Mo₂Zr₃HfSi₄ [Amm2, no. 38]
functional: r2SCAN
density of states within about 0.2 eV of the Fermi energy: 0.330 states/eV per atom

Ni₄CoMn₃ [I4/mmm, no. 139], lattice parameters set to Mn₃PtNi₄ values
functional: r2SCAN
density of states within about 0.2 eV of the Fermi energy: 0.561 states/eV per atom
spin polarization near EF: -44.35 %
max. atomic spin moment ms: 3.577 μB

La₅As₄Sb [I4/mmm, no. 139], +1.5% biaxial strain parallel to (001)
functional: PBEsol
density of states within about 0.2 eV of the Fermi energy: 0.098 states/eV per atom
energy difference ΔE with respect to the unstrained lattice: 6.870 meV atom⁻¹
average in-plane stress (σxx + σyy)/2 (tensile > 0): 2.418 GPa

MoVB₂ [Amm2, no. 38]
functional: TM
density of states within about 0.2 eV of the Fermi energy: 0.456 states/eV per atom
average Fermi velocity: 4.491 10⁵ m/s